Fe, (111) film, about 12 Å thick, with Mo for the outermost Fe by DFT (PBE) (remark: doubtful) -> work function 3.57 eV